crystal	space group	functional	result
C6Cr2Sr5	R-3m	PBE	theoretical band gap on the k-point mesh, which may exceed the true gap (0 if below 0.1 eV) 0.00 eV
AlSc3	P63/mmc	r²SCAN	electronic DOS in a window of about ±0.2 eV centered on the Fermi energy 1.453 states/eV per atom